We ran GFN1-xTB (tight binding) on WMoS3Se (R3m) and found that its hole mass (harmonic mean over directions) is 1.233 m_e.

We ran PBE on ordered Ga0.75Al0.25N (Pm) ((001)-plane biaxial strain: -3%, cell clamped out of plane) and found that its hole mass (harmonic mean over directions) is 0.582 m_e, its energy relative to the unstrained cell is 29.95 meV/atom and its mean in-plane stress, positive in tension is -14.65 GPa.

We ran PBE on W2ZnMgO8 (P2) and found that its hole mass (harmonic mean over directions) is 2.394 m_e, its shear modulus (Hill average) is 53.47 GPa, its Young's modulus (Hill average) is 141.8 GPa, its Poisson's ratio (Hill average) is 0.326 and its longitudinal speed of sound in a polycrystal is 5.391 km/s.

When In2AlN3 (P3m1) (+1% biaxial strain in the (0001) plane) is calculated with PBEsol+D3, the hole mass (harmonic mean over directions) is 0.254 m_e, the energy relative to the unstrained cell is 2.191 meV/atom and the mean in-plane stress, positive in tension is 2.500 GPa.

When ordered Ge0.25Si0.75O2 (Pmmm) (at 10 GPa) is calculated with PBEsol, the hole mass (harmonic mean over directions) is 1.201 m_e.

When Al2Ga2GeO8 (Cm) is calculated with PBE, the hole mass (harmonic mean over directions) is 3.056 m_e.

We ran PBEsol on ZrHfN2O (Cm) (+4.5% isotropic strain within the (010) plane) and found that its hole mass (harmonic mean over directions) is 1.131 m_e, its energy relative to the unstrained cell is 62.39 meV/atom and its mean in-plane stress, positive in tension is 18.08 GPa.

We ran LDA on K3Cu3As2 (R-3m) and found that its hole mass (harmonic mean over directions) is 0.612 m_e.